First-principles data

- CsTeSe3 in P21/c, (001) surface, 19.6 Å film: HISS ionization energy 4.43 eV
- silver selenate in Fddd, (001) face, 9.4 Å film: HISS ionization energy 8.11 eV
- YInI6, neutral yttrium vacancy in a sheet, 32-atom cell: PBEsol ionization energy 6.15 eV
- BaScAuTe3 in Cmcm, (110) surface, 4.2 Å film: HSEsol (remark: doubtful: the cells may differ in a second way, such as a distortion that only some of them made, so their differences needn't come from the stated change) ionization energy 4.86 eV